First-principles data

hexagonal Ag₅Sc in P6̄2m, #189
functional: r2SCAN
compression modulus: 99 GPa

trigonal Cu₂Ti₂O in P3̄m1, #164
functional: r2SCAN
compression modulus: 153 GPa

orthorhombic SnNi₅O₈ in Cmmm, #65
functional: r2SCAN+U
compression modulus: 147 GPa

monoclinic Nd₁₈K₂Te₂₁ in C2/m, #12
functional: r2SCAN+rVV10
compression modulus: 42 GPa

Ba7NiFe8As16O44 in Pm
functional: r2SCAN+U
compression modulus: 65 GPa

orthorhombic Sn₂RhMg in Pnma, #62
functional: r2SCAN
compression modulus: 91 GPa

tetragonal AuMo₂Ti in P4/nmm, #129
functional: r2SCAN
compression modulus: 209 GPa

trigonal Nb₂NiMg₃O₉ in P321, #150
functional: r2SCAN
compression modulus: 168 GPa

triclinic W₇CeCa₂₃PoO₄₈ in P1̄, #2
functional: r2SCAN
compression modulus: 129 GPa

tetragonal AgPd₆La in P4/mmm, #123
functional: r2SCAN
compression modulus: 133 GPa

orthorhombic SnScBiO₆ in Pnc2, #30
functional: r2SCAN+rVV10
compression modulus: 170 GPa

hexagonal Zn₈Sc₂SrK in P6/mmm, #191
functional: r2SCAN+rVV10
compression modulus: 47 GPa

cubic CrNb₁₅C₁₆ in Im3̄m, #229
functional: r2SCAN
compression modulus: 305 GPa

tetragonal MoNb₂O₃ in P4/mmm, #123
functional: PBEsol
compression modulus: 273 GPa

tetragonal BiSnPt₆ in I4mm, #107
functional: r2SCAN
compression modulus: 164 GPa

monoclinic Ti₁₁NiO₂₄ in C2/m, #12
functional: r2SCAN
compression modulus: 192 GPa

tetragonal Ti₃C₂N in P4/nmm, #129
functional: r2SCAN
compression modulus: 273 GPa

KCu3Ge4Si3S12 in P-43n
functional: r2SCAN+rVV10
compression modulus: 41 GPa

Mg2GaAlAs2Te2 in Pm
functional: r2SCAN+rVV10
compression modulus: 53 GPa

tetragonal WSi₂O₇ in P4bm, #100
functional: r2SCAN
compression modulus: 87 GPa

Zr2CuZn2Al in C2/m
functional: r2SCAN
compression modulus: 120 GPa

tetragonal BiPd₆Pa in P4/mmm, #123
functional: LDA
compression modulus: 175 GPa

tetragonal Sn₁₆Cd₇MoMg₈As₃₂ in P4̄, #81
functional: r2SCAN+rVV10
compression modulus: 57 GPa

tetragonal In₁₆Cu₅Co₃ in P4/mmm, #123
functional: r2SCAN
compression modulus: 73 GPa

rhombohedral Hf₂MgLiB₆ in R3m, #160
functional: r2SCAN
compression modulus: 109 GPa

rhombohedral Ni₁₃Ca₃Sr in R3m, #160
functional: r2SCAN
compression modulus: 69 GPa

triclinic Nb₂TaRbO₈ in P1, #1
functional: r2SCAN+rVV10
compression modulus: 143 GPa

monoclinic NbLiSiO₅ in P2₁/c, #14
functional: r2SCAN
compression modulus: 114 GPa

rhombohedral BeZn₇TeSe₇ in R3m, #160
functional: r2SCAN
compression modulus: 64 GPa

orthorhombic Tl₃Pd₁₃ in Amm2, #38
functional: r2SCAN
compression modulus: 153 GPa

rhombohedral Cr₃Co₂O₁₂ in R3̄, #148
functional: r2SCAN
compression modulus: 43 GPa

Ti2WRe in Fm-3m
functional: r2SCAN
compression modulus: 219 GPa